## the aqueous cleavage of the Si-Br bond of SiH3-Br by acid hydrolysis with H3O⁺, 3 further explicit waters, etchant at 1 mol/L, associative path
LC-ωPBE-D3(BJ)/SMD//B3LYP-D4 results
remark: this method missed its lab check; the change with temperature is unreliable; rough, as its top isn't a saddle; probably too high, as the hydronium must stay beside the bond
log₁₀(k_TST/s⁻¹) per bond (80 °C, [etchant] = 1 M): 3.1
log₁₀(k_TST/s⁻¹) per bond (160 °C, [etchant] = 1 M): 3.2

## alpha-Ga2O3 in #167, Na-for-Ga substitution, charge state -2, free-carrier scattering neglected, defect concentration 1 × 10²⁰ cm⁻³
r²SCAN + T-matrix and Boltzmann transport results
remark: this method missed its lab check on dopants that give free carriers; the defect's scattering is probably a little low
mean phonon scattering rate at 1.5 THz due solely to defect-induced IFC changes: 0.72 ns⁻¹
mean phonon scattering rate at 2 THz due solely to defect-induced IFC changes: 2.5 ns⁻¹
mean phonon scattering rate at 3 THz due solely to defect-induced IFC changes: 21 ns⁻¹
mean phonon scattering rate at 4 THz due solely to defect-induced IFC changes: 63 ns⁻¹
mean phonon scattering rate at 6 THz due solely to defect-induced IFC changes: 73 ns⁻¹
mean phonon scattering rate at 8 THz due solely to defect-induced IFC changes: 120 ns⁻¹

## non-bridging O bonded to one Hf near the a-HfO2/1L WS2 interface, distance from interface 1 into the amorphous HfO2: 2.0 Å
HISS results
remark: one site in one model; shallow levels aren't counted
stable charge q (EF at the ML WS2 VBM): 1 e
charge state with the lowest formation energy for EF at the CBM of ML WS2: -1 e

## perovskite BaTiO3:Y,Nb (1 Y_Ti + 1 Nb_Ti per 8 f.u.), minimum-energy arrangement among those tried, cell and ions relaxed to zero stress, Cm, pseudocubic directions a ≤ b ≤ c, single-domain state, fixed cell, 0 K
r²SCAN+rVV10 with PBEsol's Born charges and ε∞ results
remark: this method missed its lab check; the cell is polar, so this may be a frozen ferroelectric's response
smallest principal component of the static permittivity tensor: 22.3
intermediate principal static relative permittivity: 38.7
maximum static dielectric eigenvalue ε_max: 50.0

## α-quartz O2Si, interstitial Au atom, charge 0, spin 1/2, about C1 symmetry, nucleus: O with 2 Si at 1.63 to 1.64 Å and 1 Au at 2.33 Å, 2.33 Å from the atom with the most spin
DD-PBE0 on HSE06 geometries results
remark: this charge is never the stable one
a_iso(¹⁷O): -35.7 MHz
¹⁷O anisotropic HFCC A_aniso (A∥ = A_iso + 2A_aniso): -5.21 MHz
eQV_zz/h at the ¹⁷O nucleus: -5.43 MHz
local spin population from Voronoi analysis: 0.035 electrons

## orthorhombic NiSi in #62, Co-for-Ni substitution
DFT-r2SCAN results
relaxation volume V_rel calculated with a supercell of 192 lattice sites: -1.0 Å³
d_min(defect–Si): 2.24 Å
QTAIM charge of the Co defect atom: -0.60 e

## pristine Cu(111), reaction C2H3O2* + NH3 → AcOH + NH2* at a full inhibitor layer of acetic acid (bound by AcOH → C2H3O2* + ½ H2; 6.7 per nm²), supercell area of 1.48 nm²
r²SCAN+rVV10 results
remark: other bonds change too
QTAIM charge of the reacting N atom at the transition state: -1.26 e
QTAIM charge of the reacting H atom at the transition state: 0.60 e

## an O vacancy with added 2 H near the interface of amorphous Al2O3 on amorphous In3GaZn2O8, 0.4 Å into the amorphous Al2O3 from interface 1
TASK results
remark: one site in one model; one charge is only metastable; the passivant doesn't stay bonded at the defect; the same calculation in HSE06 missed its lab check
thermodynamic charge-state transition energy (+4/+3) measured from the valence band top of amorphous In3GaZn2O8: 3.97 eV
thermodynamic charge-state transition energy (+3/+2) measured from the valence band top of amorphous In3GaZn2O8: -0.52 eV

## Al2Ca in Fd-3m, Al vacancy
RPBE results
remark: the same calculation in r2SCAN missed its lab check on diffusion in compounds
migration energy ΔEm: 0.74 eV
sum of defect formation energy and migration barrier, stoichiometric crystal at 300 °C: 1.93 eV

## amorphous Ga-Zn-O with Ga:Zn = 1:1, Zn atom (neighbours O at 1.92, 1.95, 2.01 and 2.07 Å; nearest metal Zn at 2.73 Å; 4.29 Å from the defect) at interstitial H (charge 0; as H on metal; nearest metals Zn at 1.7 Å, Zn at 1.8 Å, Ga at 3.2 Å, Ga at 3.3 Å and Ga at 3.3 Å)
HSE06 on r²SCAN geometries results
remark: a learned potential made the glass; the structure isn't a minimum in HSE06; this form is never the stable one in HSE06
s-orbital spin population in the atom's PAW sphere: -0.001 electrons
spin-up minus spin-down p occupancy of the atom's PAW sphere: 0.000 electrons
local d spin magnetization in the PAW sphere: 0.003 electrons

## amorphous InGaZnO4 quenched at 270 K/ps, Zn atom (bonded to 5 O at 1.94 to 2.37 Å), pristine structure from quench run 4
HSE06 on r²SCAN geometries results
remark: such values missed their lab check; a learned potential made the glass
C_Q (e²qQ/h) of ⁶⁷Zn: 34.2 MHz

## the reactant complex of the gas-phase insertion MoO2F2 + SiF2 → MoO2(SiF3)F, singlet
ωB97X-D3(BJ) results
interatomic distance R(Mo-F) for the bond cleaved during the reaction: 1.82 Å
molybdenum-fluorine bond order from Mayer analysis for the bond that the reaction breaks: 0.89
d(Mo–Si) for the bond formed by the reaction: 3.10 Å
MBO(Mo–Si) for the bond formed during the reaction: 0.11
d(Si–F) for the bond formed by the reaction: 3.69 Å
MBO(Si–F) for the bond formed during the reaction: 0.00

## the Sc vacancy on Al-terminated C15 Al2Sc(111), ideal cut, lowest-energy termination
DFT-PBEsol results
remark: not checked against measurements
E_f^eff at 300 °C (relative to stoichiometric bulk): 2.35 eV

## gaseous Cu(acac)(NCMe)⁻, doublet, anion of: (acetonitrile)(acetylacetonato)copper
ωB97X-D3(BJ) results
remark: the ion is at best metastable
minimum center–ligand bond length r(Cu–O): 1.973 Å
longest Cu(center)–O(ligand) distance: 2.228 Å
copper–nitrogen distance: 1.845 Å
smallest angle between Cu–N and Cu–O bonds at the same Cu atom: 120 degrees
maximum N-Cu-O angle: 152 degrees
O-Cu-O bond angle: 88 degrees

## cubic Al3Sc in #221, Ni_Sc at the (111) CTB, reflection twin, referenced to its site in the bulk
PBEsol on rescaled r²SCAN geometries (VASP) results
remark: not checked against measurements; the reference site may not be converged; a lower structure may be missing
site energy at 0.0 Å from the fault center with 12 Al neighbors: -0.120 eV
site energy at 2.3 Å from the fault center with 12 Al neighbors: -0.222 eV

## Hf0.5Zr0.5O2:(In,Ta) in the polar Pca2₁ phase, on 12.5% and 12.5% of cation sites respectively, mechanically free, single Hf12Zr12In4Ta4O64 SQS, monodomain, long axis as 1, polarization as 3, sign of P taken from the fluorite reference
DFT-PBEsol results
remark: not checked against measurements
elastic tensor component C11: 323 GPa
elastic tensor component C22: 368 GPa
elastic tensor component C33: 356 GPa
elastic tensor component C23: 125 GPa
elastic tensor component C13: 95 GPa
elastic tensor component C12: 131 GPa

## 5-cation-layer unsupported (110) slab of polar Pmn2_1 HfO2, indexing cell 3.4 Å × 5.1 Å × 3.8 Å, H2O uptake of 4 per 47 Å² per side
LDA on r²SCAN+rVV10 geometries results
remark: the same calculation in r2SCAN+rVV10 missed its lab check
surface energy γ (mean of both faces, relative to the crystal and free H2O at 0 K): -0.79 J/m²
ΔE_ads per H2O vs. the bare slab (exothermic if negative): -1.721 eV

## gaseous GeMe(NH2)3, name: triamino(methyl)germane
ωB97M-V//ωB97X-D3(BJ) results
remark: not checked against measurements
vertical IE: 9.10 eV
adiabatic IE: 8.37 eV

## MoF3* → MoF2* + F* on Mo(111)
harmonic transition-state theory on optB88-vdW//rev-vdW-DF2 results
remark: the same calculation in rev-vdW-DF2 missed its lab check on barriers
log10 of the rate constant of the forward reaction in s⁻¹ at 200 °C: 11.1
log10 of the rate constant of the forward reaction in s⁻¹ at 300 °C: 11.4
log10 of the rate constant of the forward reaction in s⁻¹ at 400 °C: 11.6
log10 of the reverse rate constant in s⁻¹ at 300 °C, per site at unit coverages: 10.7

## Hf(NMe2)4 adsorbed on β-Si3N4(0001) with 6.0 F and 6.0 NH per nm², 0.67 intact molecules per nm²
r²SCAN+rVV10 results
E_def,surf: 0.01 eV
adsorbate deformation energy: 0.03 eV
E_int between the deformed adsorbate and surface: -0.74 eV
change in nonlocal dispersion energy on adsorption: -0.55 eV

## gaseous InCpCl2, name: dichloro(cyclopentadienyl)indium
ωB97X-D3(BJ) results
charge on the In atom from Hirshfeld population analysis (HPA): 0.60 e
Hirshfeld charge of the cyclopentadienyl ligand: -0.08 e
lowest Hirshfeld partial charge on any Cl atom: -0.28 e
highest q_Hirshfeld among the Cl atoms: -0.25 e

## amorphous Al2O3 with 7.2 OH/nm², H2 adsorbed on a full inhibitor layer of methanethiol (bound by MeSH + OH* → CH3S* + H2O; 4.5 per nm²), supercell area of 1.11 nm²
rev-vdW-DF2//r²SCAN+rVV10 results
remark: r2SCAN+rVV10 missed its lab check on layers' densities and losses; one patch of a glass that a learned potential made; the slab has a lower form
molecular adsorption energy (negative if bound): -0.10 eV

## aqueous conversion of [FeCl2(OH)(H2O)]⁻ (distorted tetrahedral, quintet) to [FeCl2(OH)(H2O)2]⁻ (trigonal bipyramidal, quintet), H₂O(l) used to balance the equation
PBE0-D3(BJ)/SMD//B3LYP-D4 with no outer waters results
remark: not checked against measurements
change in standard Gibbs free energy at 25 °C: 6.1 kJ mol⁻¹

## dipolar dissociation (DD) channel e⁻ + CoHCl → H⁻ + [CoCl]⁺ + e⁻ (gas phase)
CCSD(T)//ωB97X-D3(BJ) results
remark: not checked against measurements
0 K thermochemical threshold energy: 10.68 eV

## cubic Au2Na in #227, r2SCAN lattice parameters and atomic positions
r²SCAN + Boltzmann transport with a constant mean free path results
remark: not checked against measurements
three-axis-averaged transverse orbital Δρ/ρ(0) at Bℓ = 100 T nm (ℓ the mean free path): 1.2 %
three-axis-averaged transverse orbital Δρ/ρ(0) at Bℓ = 1000 T nm (ℓ the mean free path): 43 %
longitudinal orbital MR (three-axis average, field × mean free path = 100 T nm): 0.51 %
longitudinal orbital MR (three-axis average, field × mean free path = 1000 T nm): 26 %

## wurtzite Al0.75Sc0.25N with 25% Ga on the cation sublattice, zero external stress, random alloy modelled by one Al24Sc12Ga12N48 SQS
DFT-HSE06 results
remark: the same calculation in r2SCAN+rVV10 missed its lab check
ε∞,⊥: 4.83
out-of-plane optical dielectric constant (parallel to c): 5.00

## 4H-SiC(0001), with one OH on each top Si atom, after replacing 1.0 OH per nm² by Cl, 0.98 nm² cell
r²SCAN+rVV10 results
remark: on the hexagonally stacked one of this polytype's two terraces; the starting surface has a lower form; this method missed its lab check on level shifts
highest occupied state of the slab's upper half relative to the vacuum level: -6.15 eV
lowest unoccupied eigenvalue of the upper half of the slab, aligned to the vacuum level: -3.16 eV

## dissociation step *CH3C(CH)O → *CH3CO + *CH on the (110) facet of W
rev-vdW-DF2 results
transition-state C–C bond length for the bond being broken: 1.93 Å
magnitude of the imaginary vibrational wavenumber at the saddle point, slab kept rigid: 357 cm-1
Bader charge on the adsorbate in the transition state (net): -1.63 e
zero-point energy correction to the forward activation energy: -0.05 eV

## the gas-phase dissociative electron attachment e⁻ + 1,3-C4H6 → CH2CHCHCH⁻ + H, parent molecule: 1,3-butadiene
CCSD(T)//ωB97X-D3(BJ) results
remark: not checked against measurements
0 K thermochemical threshold energy: 3.66 eV

## gas-phase dissociation MoO2EtCl → MoO2Cl + C2H5
B2GP-PLYP-D3(BJ)//ωB97X-D3(BJ) results
remark: not checked against measurements
bond dissociation energy (BDE) at 0 K: 2.96 eV

## amorphous mixed oxide of indium, gallium and zinc in the atomic proportions 1:1:2, O atom (neighbours Zn at 1.94 Å (which has 3 O), Zn at 1.99 Å (3 O), In at 2.25 Å (6 O), In at 2.26 Å (5 O); 2.8 Å from the defect) at an O vacancy (charge +1; the missing O was bonded to 1 In, 1 Ga and 2 Zn; nearest metals Zn at 1.7 Å, Zn at 2.0 Å, In at 2.3 Å, Ga at 2.9 Å and Ga at 3.7 Å)
LAK on r²SCAN geometries results
remark: a learned potential made the glass; this form is never the stable one in HSE06
s-orbital spin population in the atom's PAW sphere: 0.006 electrons
spin-up minus spin-down p occupancy of the atom's PAW sphere: 0.056 electrons

## Co segregated at the Σ9 (114)[1-10] symmetric tilt grain boundary in fcc Rh, most stable site, solute coverage of 1 atom per 1.23 nm²
DFT-r2SCAN results
d_min(Co-Rh) at the Co solute: 2.55 Å
Bader charge of the Co solute: 0.47 e
on-site moment of the Co solute by Hirshfeld population analysis: 2.17 μB
V_Voronoi of the Co solute: 13.3 Å³